crystal	symmetry	system	functional	remark	result
SrH2S4(001) surface	#2	-	r2SCAN+rVV10	-	semilocal ionisation energy 5.57 eV; semilocal electron affinity 3.80 eV
Sc6Hf2Zr	#38	-	DFT-PBEsol	-	bulk modulus 72 GPa
boron arsenide	#160	-	r2SCAN+rVV10	-	formation energy -0.1 eV/atom
CuZnBeAlTe4	I-4	-	r2SCAN+rVV10	-	magnetic moment 0.0 μB/atom
Si6P2S9	P-43m	-	DFT-HSE06	-	computed least direct gap 3.20 eV; density 1.79 g/cm³; energy above competing phases 49 meV/atom
CsSc10Te12	#147	-	DFT-r2SCAN	-	magnetic moment 0.0 μB/atom
Cd4Se3S	Pmn21	-	HSE06+D3	-	volume 27 Å³/atom
Ca3In2Si3O12 garnet	-	-	DFT-r2SCAN	-	formation energy -2.9 eV/atom
SnTa2F12	P213	-	DFT-r2SCAN	-	volume 16 Å³/atom
Mg2CdTe3	Pnnm	-	r2SCAN+rVV10	-	magnetic moment 0.0 μB/atom
Ta2HgC(0001) surface	#194	-	r2SCAN+rVV10	-	surface energy 2.1 J/m2
KSbF5	#1	-	DD-RSH-CAM with spin-orbit coupling	-	computed band gap 8.0 eV
TeSO5	#19	-	r2SCAN+rVV10	-	formation energy -1.3 eV/atom
GaSiTe	#166	-	r2SCAN+D4	-	bulk modulus 32 GPa
BaCd2O3	Immm	(010) surface	DFT-r2SCAN	-	ionization potential 4.5 eV
TmPt4	#74	-	DFT-r2SCAN	4f moments left out	magnetic moment 0.0 μB/atom